Formula  Case  Functional  Result
first transition state in the aqueous oxidation of the Si-Si bond of SiH(OSiH3)(SiH3)-SiH3 (a cluster model of silicon's native oxide) by H2O2 with HF  3 further explicit waters, etchant at 1 mol/L, its parts already together, multistep oxidation; at this point: Si-O forms and 2 H transfers  B3LYP-D4/C-PCM  Si–Si distance to the leaving group 2.354 Å; abs(ν_imag) 543 cm^-1; length of the partially formed Si-O bond 2.087 Å; attack angle relative to the bond to the leaving group 90 °
the first transition state in the aqueous oxidation of the Si-Si bond of SiH-Si at a corner of a ten-atom cage cut from silicon and capped with H, as on a (111) face (a cluster model of silicon) by peracetic acid with HF  3 further explicit waters, etchant at 1 mol/L, its parts already together, multistep oxidation; at this point: Si-O forms and H transfer  B3LYP-D4/C-PCM  Si–Si distance to the leaving group 2.346 Å; abs(ν_imag) 161 cm^-1; length of the partially formed Si-O bond 2.014 Å; attack angle relative to the bond to the leaving group 93 °
second transition state in the aqueous cleavage of the Si-Si bond of SiF3-Si(SiH3)(GeH3)2 (a cluster model of SiGe) by HF  3 further explicit waters, etchant at 1 mol/L, associative path; at this point: Si-Si breaks  B3LYP-D4/C-PCM  Si–Si distance to the leaving group 3.289 Å; abs(ν_imag) 68 cm^-1
earliest intermediate in the solution-phase (aqueous) Si-Si bond cleavage of SiH(SiH3)2-SiH3 (silicon cluster model) by OH⁻  6 further explicit waters, etchant at 1 mol/L, associative path; at this point: adduct  B3LYP-D4/C-PCM  Si–Si distance to the leaving group 2.563 Å; new-bond length d(Si–O) 1.858 Å; angle of the new bond relative to the bond to the leaving group 171 °
the first intermediate in the aqueous cleavage of the Si-Si bond of Si(OH)3-Si(SiH3)(GeH3)2 (a cluster model of SiGe) by OH⁻  3 further explicit waters, etchant at 1 mol/L, associative path; at this point: adduct  B3LYP-D4/C-PCM  Si–Si distance to the leaving group 2.377 Å
the first transition state in the aqueous oxidation of the Si-Si bond of SiF3-Si(GeH3)3 (a cluster model of SiGe) by H2O2  3 further explicit waters, etchant at 1 mol/L, multistep oxidation; at this point: Si-O forms and H transfer  B3LYP-D4/C-PCM  Si–Si distance to the leaving group 2.342 Å; abs(ν_imag) 399 cm^-1; length of the partially formed Si-O bond 1.904 Å; attack angle relative to the bond to the leaving group 92 °
second intermediate in the aqueous oxidation of the Si-Si bond of Si(OH)F-Si on an edge of a ten-atom cage cut from silicon and capped with H, as on a (100) face (a cluster model of silicon) by peracetic acid with HF  3 further explicit waters, etchant at 1 mol/L, its parts already together, multistep oxidation; at this point: adduct  B3LYP-D4/C-PCM  Si–Si distance to the leaving group 2.369 Å
second transition state in the aqueous oxidation of the Si-Si bond of Si(OH)F-Si on an edge of a ten-atom cage cut from silicon and capped with H, as on a (100) face (a cluster model of silicon) by H2O2 with F⁻  3 further explicit waters, etchant at 1 mol/L, its parts already together, multistep oxidation; at this point: Si-O forms, Si-Si breaks, O-O breaks and 3 H transfers  B3LYP-D4/C-PCM  Si–Si distance to the leaving group 2.510 Å; abs(ν_imag) 292 cm^-1
the second transition state in the aqueous oxidation of the Si-Si bond of SiF3-SiH2SiH3 (a cluster model of silicon) by H2O2  3 further explicit waters, etchant at 1 mol/L, multistep oxidation; at this point: H transfer  B3LYP-D4/C-PCM  Si–Si distance to the leaving group 2.343 Å; abs(ν_imag) 411 cm^-1
first transition state in the aqueous cleavage of the Si-Si bond of Si(NH2)3-SiH3 (a cluster model of silicon-rich nitride) by HF2⁻  3 further explicit waters, etchant at 1 mol/L, associative path; at this point: Si-F forms  B3LYP-D4/C-PCM  Si–Si distance to the leaving group 2.333 Å; abs(ν_imag) 110 cm^-1; length of the partially formed Si-F bond 2.342 Å; attack angle relative to the bond to the leaving group 75 °
intermediate in the aqueous oxidation of the Si-Si bond of SiH2-SiH2 in the ring SiH2(SiH2)5 (a cluster model of amorphous silicon) by H2O2  3 further explicit waters, etchant at 1 mol/L, multistep oxidation; at this point: adduct  B3LYP-D4/C-PCM  Si–Si distance to the leaving group 2.363 Å; new-bond length d(Si–O) 1.983 Å; angle of the new bond relative to the bond to the leaving group 85 °
the transition state of the gas-phase oxidative addition Pt(CH3)2(CO)2 + Si2H6 → Pt(SiH3)2(CH3)2(CO)2  singlet path  ωB97X-D3(BJ)  silicon–silicon separation in the breaking bond 2.44 Å; Mayer bond order for the silicon–silicon bond being cleaved 0.88; Pt-Si distance of the shorter forming bond 2.71 Å; Mayer bond order of the shorter incipient Pt-Si bond 0.24; longer forming Pt-Si bond length 2.73 Å; Mayer bond index of the longer forming Pt-Si bond 0.20
fourth transition state in the aqueous cleavage of the Si-Si bond of SiF3-SiH2OH (a cluster model of silicon) by HF2⁻  3 further explicit waters, etchant at 1 mol/L, associative path; at this point: Si-O forms  B3LYP-D4/C-PCM  Si–Si distance to the leaving group 5.181 Å; abs(ν_imag) 74 cm^-1; length of the partially formed Si-O bond 3.019 Å; attack angle relative to the bond to the leaving group 44 °
the first transition state in the aqueous cleavage of the Si-Si bond of Si(NH2)3-SiH3 (a cluster model of silicon-rich nitride) by water  3 further explicit waters, in pure water, associative path; at this point: Si-O forms and H transfer  B3LYP-D4/C-PCM  Si–Si distance to the leaving group 2.332 Å; abs(ν_imag) 96 cm^-1; length of the partially formed Si-O bond 2.623 Å; attack angle relative to the bond to the leaving group 73 °
reaction SiH2I2(g) + SiHCl3(g) → SiHI2SiCl3(g) + H2(g)  -  ωB97X-D3(BJ)  Si-Si distance (new bond in the first product) 2.31 Å; Si-Si Mayer bond order (new bond in the first product) 0.91; Hirshfeld charge of the reaction-site Si atom in the first product 0.15 e; d(H–H) of the new bond in the second product 0.76 Å; H–H Mayer bond order (newly formed bond, second product) 1.00
intermediate in the aqueous oxidation of the Si-Si bond of SiHF-Si on an edge of a ten-atom cage cut from silicon and capped with H, as on a (100) face (a cluster model of silicon) by ClO⁻  3 further explicit waters, etchant at 1 mol/L, multistep oxidation; at this point: adduct  B3LYP-D4/C-PCM  Si–Si distance to the leaving group 2.373 Å; new-bond length d(Si–O) 1.894 Å; angle of the new bond relative to the bond to the leaving group 84 °